1. α-quartz silicon dioxide (P3_221), substitutional Sn impurity at the Si site next to a substitutional F impurity at the O site, lowest formation energy configuration for each q: HSE06 (remark: not checked against measurements) transition level above valence band (+1/0) 3.66 eV, pressure coefficient of the transition level's height above the valence band (+1/0) 174 meV/GPa, pressure coefficient of the transition level's depth below the conduction band (+1/0) -69 meV/GPa